First-principles data

At the DFT-HSE06 level, tetragonal BaCaSi in P4/nmm, tetragonal shows a computed E_g^dir of 0.42 eV and a computed E_g^SOC of 0.40 eV. At the DFT-HSE06 level, hexagonal ordered In₀.₅Al₀.₅Te in P6₃mc, hexagonal shows a computed E_g^dir of 1.92 eV, a computed E_g^SOC of 1.58 eV, a calculated density of 4.53 g cm⁻³ and an E_hull (compound itself excluded from the hull) of 17 meV atom⁻¹. At the DFT-r2SCAN level, triclinic Cu₇Ge₄LiMn₃Se₁₆Sr in P1, triclinic shows a computed E_g^dir of 0.58 eV. At the DFT-HSE06 level, monoclinic CaLi₂N₆Na₂Si₂Sr₂ in Cm, monoclinic shows a computed E_g^dir of 3.47 eV and a computed E_g^SOC of 3.08 eV. According to DFT-HSE06, orthorhombic P₂SiZn in Pna2₁, orthorhombic has a computed E_g^dir of 2.21 eV. Experiment gives P2SiZn (I-42d) a smallest direct gap of 3.03 eV (80 K, thermoreflection). According to DFT-HSE06, monoclinic Cs₂F₄O₃W in Cc, monoclinic has a computed E_g^dir of 4.98 eV and a computed E_g^SOC of 4.85 eV. At the r2SCAN+rVV10 level, Hg3W8Se16 in P-3m1 shows a computed E_g^dir of 1.50 eV. According to HSE06+D3, orthorhombic OS₃Tl₂W in Pnma, orthorhombic has a computed E_g^dir of 3.13 eV, a computed E_g^SOC of 3.04 eV, a calculated density of 5.74 g cm⁻³ and an E_hull (compound itself excluded from the hull) of 65 meV atom⁻¹. At the DFT-HSE06 level, monoclinic As₂Ca₄GaNaTe₃ in P2₁/c, monoclinic shows a computed E_g^dir of 1.98 eV and a computed E_g^SOC of 1.78 eV. At the DFT-HSE06 level, rhombohedral BiNa₂NbO₆ in R3̄, rhombohedral shows a computed E_g^dir of 3.37 eV. At the DFT-HSE06 level, monoclinic BeNO₄PTh in P2₁/c, monoclinic shows a computed E_g^dir of 6.00 eV. At the DFT-HSE06 level, trigonal RbScTe₂ in P3̄m1, trigonal shows a computed E_g^dir of 1.93 eV and a computed E_g^SOC of 1.30 eV.